Calculated properties

compound, space group, case, method, remark, result
a shorted capacitor of polar (Pca21) ZrO2 (001) between Ti-ended TiN(111) electrodes, -, "8 cation planes thick, rock-salt TiN strained to fit the film, abrupt single-domain model, polarization counted from cubic fluorite, with 1/2 O added for each outermost cation at its top interface, at the top electrode", TASK on r2SCAN+rVV10 geometries, "the same calculation in r2SCAN+rVV10 missed its lab check; a band edge is near the Fermi level in r2SCAN+rVV10, so carriers may spill into the film; electrons in the film probably pin an interface's barrier; includes any change in the interface's bonding", switching-induced shift of the electron injection barrier (P away from minus toward the electrode) 0.26 eV
α-cristobalite SiO2(101) at a hydroxyl coverage of 4.9 nm⁻² (one OH per silanol Si), -, "reaction O-Zr(C5H5)(NMe2)2* + OH → O-Zr(C5H5)(NMe2)(NMeCH2)* + H2O (hydrogen abstraction by a radical; following O-H* + ZrCp(NMe2)3 → O-Zr(C5H5)(NMe2)2* + HNMe2; the grafted Zr is bonded to one O of the surface), 1.63 nm² supercell", RPBE//r2SCAN+rVV10, not checked against measurements, reaction energy from separated reactants to separated products -1.37 eV
alpha-alumina, R-3c, "Hf_{Al}-Mg_{Al} pair, charge -1, spin 1/2, about C3 symmetry, nucleus: Al with 6 O at 1.82 to 2.00 Å, 2.9 Å from the atom with the most spin, mean of 3 alike", HSE, the isotropic part lacks core polarization, principal ²⁷Al hyperfine coupling of smallest magnitude 12.6 MHz; ²⁷Al principal hyperfine constant Aii (middle in magnitude) 12.9 MHz; ²⁷Al principal hyperfine constant Aii (largest in magnitude) 14.2 MHz
4H-SiC, P63mc, "B on C's site next to P on Si's site, 4H polytype, charge +1, spin 1/2, on the quasi-cubic site of C and the quasi-cubic site of Si, about C1 symmetry, nucleus: Si with 4 C at 1.88 to 1.91 Å, 4.78 Å from the atom with the most spin, mean of 2 alike", DD-PBE0 on HSE06 geometries, -, Voronoi atomic spin population ρ 0.012 electrons
"tetragonal SrTiO3(001) (SrO termination), clean at the outset, carrying 2.5 adsorbed HF per nm²", -, "removal of one surface atom as SrF2(g), 1.21 nm² surface cell", RPBE//r2SCAN+rVV10, not checked against measurements; an upper bound, "lowest removal energy found among the sites, with any ligands supplied by the surface 3.14 eV"
silicon-I, -, "Pt_{Si}-S_{Si} pair, charge -2, C1 symmetry, atom: the defect's S, with 2 Si as neighbours", r²SCAN, -, on-site force constant along the stiffest axis (all other atoms fixed) 25.5 eV/Å²; middle eigenvalue of the on-site force-constant matrix with all other atoms held fixed 10.0 eV/Å²; minimum principal value of the onsite force-constant tensor Φii (all other atoms clamped) 0.75 eV/Å²
β-gallium oxide, C2/m, "Sn_{Ga}-V_{Ga} pair, charge -1, spin 1/2, on the Ga site with 4 O at a mean 1.84 Å and the Ga site with 4 O at a mean 1.84 Å, about Cs symmetry, nucleus: Ga with 4 O at 1.83 to 1.86 Å, 3.27 Å from the atom with the most spin, mean of 2 alike", HSE, this charge is never the stable one; the isotropic part lacks core polarization, smallest-magnitude principal value of the ⁶⁹Ga hyperfine tensor -2.72 MHz; middle principal value of A(⁶⁹Ga) by magnitude -3.80 MHz; largest-magnitude principal value of the ⁶⁹Ga hyperfine tensor -4.05 MHz
β-Si3N4(0001) at surface densities of 6.0 F nm⁻² and 6.0 NH nm⁻², -, "etch step (*N)2SiF2 + H(g) → (*N)SiF2• + *NH (H• breaking the Si-N back bond, from the N side; once the site has reacted with 1 HF; the site also has a dative bond to *NH2), 1.50 nm² surface cell", r2SCAN+rVV10, -, "change in zero-point energy upon adsorption, before reaction 0.02 eV; change in zero-point energy from the separated reactants to the product 0.28 eV"
gas-phase dissociative ionization e⁻ + ZnMe(SiMe3) → Zn(SiMe3)⁺ + CH3 + 2 e⁻, -, -, CCSD(T)//ωB97X-D3(BJ), not checked against measurements, thermochemical threshold at 0 K 9.00 eV
Si2H6 adsorbed on Si/Ti-terminated Ti5Si3(0001), -, -, optB88-vdW//rev-vdW-DF2, the same calculation in rev-vdW-DF2 missed its lab check on binding energies; the program warned about an electronic state, "ΔG_ads (harmonic approximation, 200 °C, 10 Pa) -1.21 eV; ΔG_ads (harmonic approximation, 300 °C, 10 Pa) -0.95 eV; ΔG_ads (harmonic approximation, 400 °C, 10 Pa) -0.70 eV"
clean m-HfO2(001), -, "surface Hf atom (bonded to 6 O, and to N of the adsorbate; 1.0 Å below the adsorbate-free surface's top heavy atom) beside intact adsorbed N2H4, surface concentration Γ = 0.95 nm⁻²", r2SCAN ΔSCF on r2SCAN+rVV10 geometries, "its lab check passed, but had no case like this; the surface is metastable, as it has a lower form; its calibration, in a metal, may not carry over; less sure for a transition metal in a compound", "Hf 4f7/2 binding energy (referenced to the vacuum level of the adsorbate-free surface, calibrated to one measured line) 22.21 eV"
"MoOCl4* → MoOCl3* + Cl* on H-precovered, Si-terminated Mo3Si(110) (14.8 H/nm²)", -, surface cell area 1.35 nm², r2SCAN+rVV10//rev-vdW-DF2, "the same calculation in rev-vdW-DF2 missed its lab check on clean surfaces' barriers; the saddle has no imaginary mode on a rigid slab; the layer rearranges into a higher form than its reference, and a lower one may exist", difference in gas-referenced transition-state energy between the covered and clean surfaces (covered − clean) 0.20 eV
regular Si-O bond near the interface of nitrided SiO2 on Si0.75Ge0.25(110) strained to Si, -, "0.0 Å into the amorphous SiO2 from interface 1, total charge 0, reaction: among the atoms of Si-O + H2, a step that breaks H-H and forms Si-H and O-H", r²SCAN, one path at one site in one model; not checked against measurements, EIS relative to neutral site + H2(g) 0.48 eV; formation energy of the final state from the neutral site and gas-phase H2 1.73 eV
reaction Ir(EtCp)(cod)* + O* → Ir(EtCp)* + cyclo[CH(O)CH2CH2CHCHCH2CH2CH]* on Ir(211), -, "cod: 1,5-cyclooctadiene", rev-vdW-DF2, "this method puts whole depositions too far uphill; an adsorbate's ring lies on the surface, and has nearly left its metal", ΔEr (each adsorbed species calculated separately) -0.66 eV
baddeleyite (zirconia), -, "Zr_{i}, spin magnetic moments of 1 and 0 μB in charge states +1 and 0, respectively", DD-r2SCAN, such values missed their lab check, "vertical luminescence energy for conduction-band electron capture, initial defect charge +1 0.34 eV; vertical absorption energy for exciting an electron from the defect at charge 0 to the conduction band 1.60 eV"
reaction MoO2(acac)2* → MoO(acac)2* + O* on Mo(111), -, acac: acetylacetonate, RPBE//rev-vdW-DF2, "only an estimate, as no saddle converged", "intrinsic activation energy of the surface step, from the adsorbed reactant 0.51 eV; ETS − E(gas-phase reactant) -2.93 eV"
zinc blende ZnS, -, "Mn_{Zn}, lowest formation energy configuration for each q", DD-r2SCAN, not checked against measurements, "Ω_rel at q = 0 5.2 Å³; dE_f/dε for biaxial strain in the (001) plane, tension positive, q = 0 -21 meV/%; dE_f/dε (uniaxial stress ∥ [110], tensile ε > 0, q = 0) -11 meV/%"
pristine In0.5Ga0.5As (110) facet, -, "surface As atom (bonded to 2 Ga and In, and to Mo of the adsorbate; 0.4 Å below the adsorbate-free surface's top heavy atom) beside intact adsorbed MoO2Cl2, surface concentration Γ = 0.69 nm⁻²", r2SCAN ΔSCF on r2SCAN+rVV10 geometries, "its lab check passed, but had no case like this; the alloy is an ordered stand-in; its calibration, in a metal, may not carry over", "As 3d5/2 binding energy (referenced to the vacuum level of the adsorbate-free surface, calibrated to one measured line) 45.87 eV"
Ga-Zn-O in the amorphous phase (Ga:Zn at. ratio 1:2), -, "O atom (neighbours Ga at 1.88 Å (which has 5 O), Zn at 1.97 Å (4 O), Zn at 1.98 Å (3 O), Zn at 1.98 Å (3 O); 2.61 Å from the defect) at an O vacancy (charge 0; the missing O was bonded to 1 Ga and 2 Zn; nearest metals Ga at 1.5 Å, Zn at 1.5 Å, Zn at 2.1 Å, Ga at 3.2 Å and Zn at 3.4 Å)", LAK with a full core hole on r2SCAN geometries, such values missed their lab check; a learned potential made the glass, "O K-edge XANES onset shift (same atom, with defect minus without) -0.67 eV; defect-induced shift of the same atom's O K-edge absorption centroid 0.09 eV"
In-Ga-O in the amorphous phase (In:Ga at. ratio 1:5), -, "O atom (bonded to 3 Ga; 2.93 Å from the defect) at interstitial H (charge -1; as H on metal; nearest metals In at 1.7 Å, Ga at 2.3 Å, Ga at 2.7 Å, Ga at 2.9 Å and Ga at 3.0 Å)", LAK on r2SCAN geometries, such values missed their lab check; a learned potential made the glass; usually not the lowest form at this charge; includes a lasting rearrangement of the glass, nuclear quadrupole coupling constant C_Q of ¹⁷O 5.56 MHz
SiO2 on Si(001) (model 3), -, "added B atom (bonded to 3 Si at 1.95 to 2.01 Å; 1.1 Å into the Si from the interface) at a Si dangling bond (backed by three Si, a centre of the Pb family) with B in place of the Si (charge -1; spin moment 1 μB; 1.1 Å into the Si from the interface) in a stack", HSE06 ΔSCF, atoms' shifts narrowly missed their lab check; one small model of the interface; the mean of any spin-split line, "B 1s peak position in binding energy (zero at the Si VBM, one-point experimental calibration) 186.30 eV"
magnesium oxide (MgO), Fm-3m, "Co_{Mg}, charge 0, spin 3/2, about D2h symmetry, nucleus: Mg with 6 O at 2.09 to 2.10 Å, 4.21 Å from the atom with the most spin, mean of 6 alike", HSE, the isotropic part lacks core polarization, ²⁵Mg isotropic hyperfine coupling constant -0.55 MHz; ²⁵Mg axial hyperfine parameter b (A∥ = a + 2b) -0.11 MHz
Ge(100)-(2×1):F with one F on each dimer atom, -, "etch step (*Ge)2GeF2 + Cl(g) → (*Ge)GeClF2 + *Ge• (Cl• breaking the Ge-Ge back bond; once the site has reacted with 1 F2), 1.28 nm² surface cell", r2SCAN+rVV10, its electronic state is in doubt; without the halogen atom's spin-orbit coupling, "zero-point vibrational energy correction to the reaction energy, separated reactants to product 0.02 eV"
entrance-channel complex of the gas-phase WOF4 + GeH3 → WOF3 + GeH3F abstraction, -, S = 1/2, ωB97X-D3(BJ), -, relative entropy at 298 K and 1 bar (vs. separated reactants) -132.0 J/(mol K); r_W–Ge (extra reactant–reactant bond) 3.15 Å; bond order (Mayer) of the additional W···Ge bonding interaction between the reactants 0.24; total Hirshfeld charge of the reactant 1 fragment -0.15 e; sum of atomic spin populations over the first reactant 0.25
wurtzite zinc oxide, P63mc, "Al_{Zn}-Cu_{Zn} pair, charge +1, spin 1/2, about Cs symmetry, nucleus: O with 1 Cu at 1.92 Å and 3 Zn at 1.99 Å, 1.92 Å from the atom with the most spin", HSE, -, isotropic part of the ¹⁷O hyperfine tensor -36.2 MHz; anisotropic ¹⁷O hyperfine coupling constant b (A∥ = a + 2b) -15.3 MHz; eQV_zz/h at the ¹⁷O nucleus -1.75 MHz; η 0.00; Voronoi atomic spin population ρ 0.085 electrons; integrated s spin density inside the atomic PAW sphere 0.005 electrons
B3-type ZnO with cation-site occupancies of 4.17% Na and 4.17% B, -, "zero pressure, one Zn44Na2B2O48 SQS", r2SCAN+rVV10, -, effective coordination number of oxygen 3.5; mean bond distance of O to its bonded neighbours 1.887 Å
interstitial O near the interface of amorphous Al2O3 on amorphous InGaZn4O7, -, "0.7 Å into the amorphous Al2O3 from interface 1, bonded to 1 Al + 3 Zn at charge +1, bonded to 1 Al + 1 Ga + 1 Zn at charge -2", HSE, one site in one model; the defect moves or rebonds away from this site; not converged with the cell's size; this method missed its lab check; includes rebonding, mass-weighted distortion ΔQ (0/-2) 13.5 amu^½ Å
Al(N(CH3)2)2Cp on the Al-terminated NiAl(100) surface, -, -, RPBE//rev-vdW-DF2, "the same calculation in rev-vdW-DF2 missed its lab check on binding energies; an adsorbate's ring lies on the surface, and has nearly left its metal", "ΔG_ads (harmonic approximation, 200 °C, 10 Pa) -0.14 eV; ΔG_ads (harmonic approximation, 300 °C, 10 Pa) 0.25 eV; ΔG_ads (harmonic approximation, 400 °C, 10 Pa) 0.63 eV"
palladium silicide (Pd2Si), P-62m, "Nb solute, chemical potentials bounded by the elemental phases or spontaneous vacancy formation, competing compounds not considered", RPBE on r2SCAN geometries, "not checked against measurements; a lower, disordered structure isn't counted; this route is in doubt", "activation energy for interstitial diffusion at equilibrium under Pd-rich conditions, referenced to the most stable site 3.38 eV; activation energy for interstitial diffusion at equilibrium under Si-rich conditions, referenced to the most stable site 3.44 eV"
bare RuAl(110), -, "ordered monolayer of the thiol C11H25NS (R-SH → RS* + ½ H2, R = 11-aminoundecyl)", rev-vdW-DF2, this kind of calculation missed its lab check; r2SCAN+rVV10's magnetism here may be an artefact, "optimal packing density among 3.19, 3.99 and 5.32 (lowest energy per molecule) 3.99 molecules/nm²"
bare GaN(10-10), -, "Cl atom (bonded to Hf, and to Ga of the surface; one of 4 alike) of intact adsorbed HfCl4, coverage 1.01 per nm²", PBEsol ΔSCF on r2SCAN+rVV10 geometries, not checked against measurements, ΔBE(Cl 2p3/2) vs. Cl bonded to Hf in HfCl4(g) -1.95 eV
Mg/Re(0001) (single adatom), -, -, RPBE, the same calculation in r2SCAN+rVV10 missed its lab check on barriers, "surface migration energy by the hopping mechanism, easiest direction 0.096 eV"